First-principles data

We ran binary-encounter-Bethe (BEB) theory on G0W0 levels//ωB97X-D3(BJ) on gaseous AgCl (name: silver monochloride) (remark: not checked against measurements) and found that its electron-impact TICS at 70 eV is 9.63 Å², its electron-impact TICS at 100 eV is 9.39 Å², its electron-impact TICS at 200 eV is 7.61 Å², its electron-impact TICS at 500 eV is 4.60 Å² and its electron-impact TICS at 1000 eV is 2.82 Å².
When a La–F defect pair (La_Zr–F_O) in baddeleyite (zirconium(IV) oxide) (charge +1, spin 1/2, on the O site with 3 Zr at a mean 2.09 Å, about C1 symmetry, nucleus: F with 2 Zr at 2.10 to 2.25 Å and 1 La at 2.32 Å, part of the defect, 3.11 Å from the atom with the most spin) is calculated with r²SCAN on HSE06 geometries (remark: a lower, rearranged state exists; in a test radical the isotropic part was over 25% off the all-electron value), the ¹⁹F isotropic hyperfine interaction A_iso is -0.54 MHz and the ¹⁹F axial hyperfine parameter (A∥ − a_iso)/2 is 1.10 MHz.
When the silylation channel of the gas-phase YCl3 + Si2Cl6 reaction leading to Y(SiCl3)Cl2 + SiCl4 is calculated with transition-state theory with Eckart tunneling on PW6B95-D3(BJ)//ωB97X-D3(BJ) (remark: not checked against measurements), the log10 k at 100 °C (high-pressure limit, k in cm³ molecule⁻¹ s⁻¹) is -21.8, the log10 k at 200 °C (high-pressure limit, k in cm³ molecule⁻¹ s⁻¹) is -20.4, the log10 k at 300 °C (high-pressure limit, k in cm³ molecule⁻¹ s⁻¹) is -19.5 and the log10 k at 400 °C (high-pressure limit, k in cm³ molecule⁻¹ s⁻¹) is -18.8.
When the reaction IrCp(CO)2* + O* → Ir(cyclo[CCHCHCHCH])(CO)2* + OH* on Ir(100) is calculated with optB88-vdW//rev-vdW-DF2 (remark: the same calculation in rev-vdW-DF2 missed its lab check; an adsorbate's ring lies on the surface, and has nearly left its metal), the reaction barrier referenced to the separately adsorbed reactants is 1.53 eV.